{"formula": "SeO2", "sg": "Pmc21", "case": "Au substituting for Se (site 2 of 2), 1 in 8", "xc": "HSE06+D3", "unit-cell edge length a [Å]": 5.076, "unit-cell edge length b [Å]": 4.730, "lattice parameter c [Å]": 7.474, "mean dopant-site bond length (CN = 3) [Å]": 1.973, "atomic volume change ΔΩ/Ω0 [%]": -0.149}
{"formula": "Bi2S3O12", "sg": "C2/c", "case": "bromine at the oxygen position (site 1 of 6), substitution level 1/24", "xc": "vdW-DF-cx", "net spin magnetization integrated over the cell [μB]": 1, "maximum local spin moment [μB]": 0.416}
{"formula": "NiO", "sg": "Fm-3m", "case": "C substituting for O, 1 in 16", "xc": "r2SCANh", "remark": "not the ground state; doubtful: the cell's symmetry or starting geometry may have kept it from a lower structure", "theoretical ε(lowest unoccupied) − ε(highest occupied) [eV]": 0.000}
{"formula": "La4Co2Zn3", "sg": "P2/m", "xc": "DFT-PBEsol", "volume per atom [Å3/atom]": 22.0}